Q: What does PBE give for Zr2LaRbO6 in Amm2, No. 38 (biaxially strained by +1.6% in the (001) plane)?
A: The distance from Zr to its farthest first-shell neighbor is 2.166 angstrom and the lattice strain perpendicular to the (001) planes is -1.113 %.

Task: estimate the PBEsol result for PZT 50/50 (Pb2ZrTiO6) in Pmm2, No. 25 (-3% [010] uniaxial strain).
Answer: distance from Zr to its farthest first-shell neighbor 2.429 angstrom and average strain perpendicular to the loading direction 1.500 %